First-principles data

We ran SCAN+rVV10 on a neutral Te vacancy (next to 6 Ge) in Sn2Ge2STe3 (R3m) (32-atom cell, from the pure elements) (remark: doubtful: it includes the strain energy of another functional's geometry) and found that its defect formation energy is 2.4 eV.
When a neutral vacancy on the Si sublattice (VSi) (4-fold site) in Ca2Ir4Si3Ta (No. 115) (30-atom cell, chemical potentials of the pure elements) is calculated with TM (remark: doubtful: it includes the strain energy of another functional's geometry), the defect formation energy is 3.3 eV.
When a neutral vacancy on the Zn sublattice (VZn) in AgPt2Sc4Zn (No. 166) (32-atom cell, chemical potentials of the pure elements) is calculated with PET-OMAD-S (machine-learned potential), the defect formation energy is 0.8 eV.
When a neutral Mo-on-Nb antisite defect (MoNb) in Mo5NbTi2 (No. 139) (32-atom cell, chemical potentials of the pure elements) is calculated with DFT-PBEsol, the defect formation energy is -0.1 eV.
When a neutral H interstitial (H(i)) in t-sodium tetrathioantimonate (32-atom cell, chemical potentials of the pure elements) is calculated with SCAN+rVV10 (remark: doubtful: it includes the strain energy of another functional's geometry), the defect formation energy is 0.7 eV.
When a neutral Kr interstitial (Kr(i)) in In2NSc6 (No. 225) (36-atom cell, chemical potentials of the pure elements) is calculated with DFT (r2SCAN) (remark: doubtful), the defect formation energy is 6.1 eV.
We ran DFT-PBEsol on a neutral native B interstitial (B(i)) in BTe2Ti4 (No. 87) (28-atom cell, chemical potentials of the pure elements) and found that its defect formation energy is 0.2 eV.
We ran SevenNet-l3i5 (machine-learned potential) on a neutral native Ti interstitial (Ti(i)) in HfO8Ti3 (No. 8) (36-atom cell, chemical potentials of the pure elements) and found that its defect formation energy is 0.0 eV.
We ran DFT-PBEsol on a neutral vacancy on the Zr sublattice (VZr) in CGeHfZr (No. 187) (32-atom cell, chemical potentials of the pure elements) (remark: doubtful) and found that its defect formation energy is 4.9 eV.
When a neutral native Nb interstitial (Nb(i)) in Ge2NbNi (No. 129) (32-atom cell, chemical potentials of the pure elements) is calculated with DFT-PBEsol, the defect formation energy is 4.4 eV.
When a neutral Rh-on-Sb antisite defect (RhSb) in InNb2Rh2Sb (No. 122) (24-atom cell, chemical potentials of the pure elements) is calculated with DFT-PBEsol, the defect formation energy is 3.9 eV.
When a neutral vacancy on the Se sublattice (VSe) (site 3 of 5) in Cd8Se5Te3 (No. 156) (48-atom cell, chemical potentials of the pure elements) is calculated with N12 (remark: doubtful: it includes the strain energy of another functional's geometry), the defect formation energy is 2.8 eV.
When a neutral Y-on-Ni antisite defect (YNi) (next to 12 Ni, 1 Si and 1 Y) in Ni11SiY (No. 12) (26-atom cell, chemical potentials of the pure elements) is calculated with PET-OMat-S (machine-learned potential), the defect formation energy is -0.7 eV.
When a neutral native Ca interstitial (Ca(i)) in CaCoGa4 (No. 11) (24-atom cell, chemical potentials of the pure elements) is calculated with PET-OMAD-S (machine-learned potential), the defect formation energy is 1.4 eV.
We ran hybrid DFT (HSE06) on a neutral vacancy on the Mg sublattice (VMg) in La2MgSi2 (No. 127) (30-atom cell, chemical potentials of the pure elements) (remark: doubtful: it includes the strain energy of another functional's geometry) and found that its defect formation energy is 1.9 eV.
We ran DFT-PBEsol on a neutral In vacancy (site 2 of 2) in KYIn2I6 (R3) (30-atom cell, from the pure elements) and found that its defect formation energy is 0.9 eV.
When a neutral Nb-on-Ba antisite (site 1 of 2) in Ba2BiNbO6 (R3) (30-atom cell, from the pure elements) is calculated with DFT (r2SCAN) (remark: doubtful: the cells may differ in a second way, such as a distortion that only some of them made, so their differences needn't come from the stated change), the defect formation energy is 2.0 eV.
We ran DFT-PBEsol on a neutral vacancy on the Y sublattice (VY) (7-fold site) in Ir2RuY4 (No. 166) (28-atom cell, chemical potentials of the pure elements) and found that its defect formation energy is 4.2 eV.
When a neutral vacancy on the Au sublattice (VAu) (next to 8 Au and 4 Zn) in Ag4Au5Zn4 (No. 2) (26-atom cell, chemical potentials of the pure elements) is calculated with DFT (LDA) (remark: doubtful: it includes the strain energy of another functional's geometry), the defect formation energy is 1.5 eV.
When a neutral vacancy on the Te sublattice (VTe) (next to 3 Co and 2 Nb) in Co2NbTe3 (No. 11) (24-atom cell, chemical potentials of the pure elements) is calculated with DFT (LDA) (remark: doubtful: it includes the strain energy of another functional's geometry), the defect formation energy is 3.2 eV.
When a neutral vacancy on the Al sublattice (VAl) (site 2 of 5) in Al5CuNi2 (No. 160) (32-atom cell, chemical potentials of the pure elements) is calculated with hybrid DFT (HSE06) (remark: doubtful: it includes the strain energy of another functional's geometry), the defect formation energy is 0.9 eV.
We ran hybrid DFT (HSE06) on a neutral vacancy on the Ta sublattice (VTa) in NbNiTa (No. 69) (36-atom cell, chemical potentials of the pure elements) (remark: doubtful: it includes the strain energy of another functional's geometry) and found that its defect formation energy is 3.6 eV.
We ran BEEF-vdW on a neutral Ga-on-P antisite defect (GaP) (site 1 of 4) in Al5As2GaP4 (No. 156) (36-atom cell, chemical potentials of the pure elements) (remark: doubtful: it includes the strain energy of another functional's geometry) and found that its defect formation energy is 3.7 eV.
When a neutral vacancy on the Ge sublattice (VGe) (site 1 of 7) in CGe7Si5Sn3 (No. 8) (48-atom cell, chemical potentials of the pure elements) is calculated with rSCAN (remark: doubtful: it includes the strain energy of another functional's geometry), the defect formation energy is 1.3 eV.
We ran DFT-PBEsol on a neutral Ir-on-Rh antisite in FeIrRhPd (P4mm) (32-atom cell, from the pure elements) and found that its defect formation energy is 0.1 eV.
We ran mBEEF on a neutral vacancy on the Te sublattice (VTe) in Te2Zr3 (No. 139) (25-atom cell, Zr-rich growth conditions) (remark: doubtful: it includes the strain energy of another functional's geometry) and found that its defect formation energy is 1.1 eV.
When a neutral vacancy on the Cd sublattice (VCd) (site 1 of 8) in Cd8S3Se5 (No. 156) (48-atom cell, chemical potentials of the pure elements) is calculated with PET-OMat-S (machine-learned potential), the defect formation energy is 3.4 eV.
We ran DFT-PBEsol on a neutral Co-on-Se antisite defect (CoSe) in cobalt phosphoselenide (CoPSe) (No. 198) (48-atom cell, chemical potentials of the pure elements) and found that its defect formation energy is 3.4 eV.
We ran DFT (r2SCAN) on a neutral Zr-on-Hf antisite defect (ZrHf) in C5HfZr4 (No. 139) (50-atom cell, chemical potentials of the pure elements) and found that its defect formation energy is 0.1 eV.
We ran DFT-PBEsol on a neutral H interstitial (H(i)) in HfO8Sn3 (No. 71) (24-atom cell, chemical potentials of the pure elements) and found that its defect formation energy is 0.9 eV.
When a neutral vacancy on the Se sublattice (VSe) in Pd8SeZn2 (No. 123) (44-atom cell, chemical potentials of the pure elements) is calculated with PET-MAD-S 1.6 (machine-learned potential), the defect formation energy is 2.4 eV.
We ran DFT-PBEsol on a neutral vacancy on the S sublattice (VS) (site 1 of 2) in S3Se2TeZn6 (No. 21) (24-atom cell, chemical potentials of the pure elements) and found that its defect formation energy is 3.6 eV.